[optPBE-vdW] SnPb₅Te₆ in No. 162 (remark: without LO-TO splitting): ω_max(Γ) = 104 cm⁻¹
[AM05] Cu2ZnTiS4 in I-42m (remark: without LO-TO splitting): ω_max(Γ) = 413 cm⁻¹